{"formula": "CuZrF6", "sg": "C2/m", "case": "(001) surface, 12.4 Å film", "xc": "PBEsol+U", "magnetic moment per atom [Bohr magnetons per atom]": 0.12}
{"formula": "Fe-Co compound FeCo2", "sg": "C2/m, no. 12", "case": "(001) face, 11.9 Å thin film", "xc": "HSE06", "magnetic moment per atom [Bohr magnetons per atom]": 2.31}
{"formula": "Sr2GdO4 (strontium gadolinium oxide)", "sg": "Pbam, no. 55", "case": "(010) face, 5.0 Å thin film", "xc": "PBEsol", "magnetic moment per atom [Bohr magnetons per atom]": 0.86}
{"formula": "Co-Cu-Al compound CoCu2Al3", "sg": "P3m1, no. 156", "xc": "r2SCAN", "magnetic moment per atom [Bohr magnetons per atom]": 0.15}
{"formula": "V-Fe-Ir compound V4Fe4Ir5", "sg": "I4/m, no. 87", "case": "(100) face, 4.7 Å thin film", "xc": "PBEsol", "remark": "doubtful", "magnetic moment per atom [Bohr magnetons per atom]": 0.46}
{"formula": "Mn2VCo6Ge3 (manganese vanadium cobalt germanide)", "sg": "Immm, no. 71", "xc": "rev-vdW-DF2", "magnetic moment per atom [Bohr magnetons per atom]": 1.09}
{"formula": "CoPd3", "sg": "R-3m", "case": "(11-20) surface, 4.0 Å film", "xc": "GAM", "magnetic moment per atom [Bohr magnetons per atom]": 0.77}
{"formula": "Zr-Co-Ni-In compound ZrCoNiIn", "sg": "F-43m, no. 216", "xc": "LDA", "magnetic moment per atom [Bohr magnetons per atom]": 0.13}
{"formula": "CoNiCu", "sg": "P4/nmm", "case": "(100) surface, 4.9 Å film", "xc": "SCAN+rVV10", "magnetic moment per atom [Bohr magnetons per atom]": 0.87}
{"formula": "Mn-Co-Ni compound MnCo4Ni8", "sg": "C2/m, no. 12", "case": "(100) face, 7.8 Å thin film", "xc": "HSE06", "magnetic moment per atom [Bohr magnetons per atom]": 1.43}
{"formula": "Ir-Co compound Ir3Co", "sg": "P-6m2, no. 187", "case": "(11-20) face, 4.0 Å thin film", "xc": "optB88-vdW", "magnetic moment per atom [Bohr magnetons per atom]": 0.51}
{"formula": "CrCdO6I", "sg": "P312", "case": "(11-20) surface, 10.2 Å film", "xc": "r²SCAN+rVV10", "remark": "not the ground state", "magnetic moment per atom [Bohr magnetons per atom]": 0.22}
{"formula": "orthorhombic copper germanate", "xc": "rMS-RPBEl", "remark": "not the ground state", "magnetic moment per atom [Bohr magnetons per atom]": 0.00}
{"formula": "Cs2Rh2NiS4 (cesium rhodium nickel sulfide)", "sg": "Fmmm, no. 69", "case": "(110) face, 7.6 Å thin film", "xc": "r2SCAN", "magnetic moment per atom [Bohr magnetons per atom]": 0.07}
{"formula": "TiVRuSn", "sg": "F-43m", "case": "(110) surface, 8.9 Å film", "xc": "HSE06", "magnetic moment per atom [Bohr magnetons per atom]": 0.75}
{"formula": "NbRhSb", "sg": "F-43m", "xc": "PBEsol", "magnetic moment per atom [Bohr magnetons per atom]": 0.19}
{"formula": "MoMnIrSi (molybdenum manganese iridium silicide)", "sg": "F-43m, no. 216", "case": "(110) face, 4.2 Å thin film", "xc": "vdW-DF", "remark": "doubtful", "magnetic moment per atom [Bohr magnetons per atom]": 0.60}
{"formula": "Fe5Ge (iron germanide)", "sg": "P-3m1, no. 164", "case": "(11-20) face, 6.0 Å thin film", "xc": "r2SCAN", "magnetic moment per atom [Bohr magnetons per atom]": 2.27}
{"formula": "Gd-Pt-In compound GdPt2In", "case": "(10-10) slab, thickness ≈ 8 Å, Dy substituted for the outermost Gd", "xc": "PBEsol", "magnetic moment per atom [Bohr magnetons per atom]": 1.46}
{"formula": "Co4Ni5", "sg": "I4/mmm", "case": "(100) surface, 7.4 Å film", "xc": "PBEsol", "magnetic moment per atom [Bohr magnetons per atom]": 1.13}
{"formula": "Zr-Ti-Ag compound ZrTiAg", "case": "(101) slab, thickness ≈ 10 Å, Zn substituted for the outermost Ag", "xc": "r2SCAN", "magnetic moment per atom [Bohr magnetons per atom]": 0.14}
{"formula": "Ti-Ga compound Ti5Ga3", "sg": "I4/mcm, no. 140", "case": "(101) face, 11.1 Å thin film", "xc": "r2SCAN", "remark": "doubtful", "magnetic moment per atom [Bohr magnetons per atom]": 0.50}
{"formula": "CoVO4 (cobalt vanadium oxide)", "sg": "Cmcm, no. 63", "case": "(100) face, 8.1 Å thin film", "xc": "r2SCAN", "remark": "doubtful", "magnetic moment per atom [Bohr magnetons per atom]": 0.22}
{"formula": "Cs2KMoBr4Cl2", "sg": "I4/mmm", "xc": "PBEsol", "magnetic moment per atom [Bohr magnetons per atom]": 0.30}
{"formula": "rock salt americium phosphide", "case": "(110) face, 8.0 Å thin film", "xc": "r2SCAN", "magnetic moment per atom [Bohr magnetons per atom]": 3.00}
{"formula": "NdTiGe (neodymium titanium germanide)", "sg": "P4/nmm, no. 129", "case": "(001) face, 7.8 Å thin film", "xc": "PBEsol", "magnetic moment per atom [Bohr magnetons per atom]": 1.31}
{"formula": "β-H2CoO2", "case": "nanosheet, 4-layer stack", "xc": "LDA", "magnetic moment per atom [Bohr magnetons per atom]": 0.60}
{"formula": "MnAlSi (manganese aluminum silicide)", "sg": "Pnma, no. 62", "case": "(010) face, 4.5 Å thin film", "xc": "HSE06", "remark": "doubtful", "magnetic moment per atom [Bohr magnetons per atom]": 0.75}
{"formula": "Co-Mn-Al-Ga compound Co8MnAl3Ga4", "sg": "Pm-3m, no. 221", "xc": "r2SCAN", "magnetic moment per atom [Bohr magnetons per atom]": 0.41}
{"formula": "Zn2IrFe2RuTi2", "sg": "P-4m2, no. 115", "xc": "r2SCAN", "remark": "doubtful", "magnetic moment per atom [Bohr magnetons per atom]": 0.39}
{"formula": "Fe-Al compound Fe5Al2", "sg": "R-3m, no. 166", "xc": "HSE06", "magnetic moment per atom [Bohr magnetons per atom]": 1.90}
{"formula": "Mg-Fe-Rh compound MgFe4Rh5", "sg": "P4/mmm, no. 123", "case": "(110) face, 8.4 Å thin film", "xc": "HSE06", "magnetic moment per atom [Bohr magnetons per atom]": 1.83}